Calculated properties

diamond-cubic germanium (Fd-3m), Sn_Ge center, neutral / PBEsol (remark: the host's gap nearly or wholly closes in this functional) / stretching force constant between tin and each of its 4 nearest germanium atoms: 7.1 eV/Å²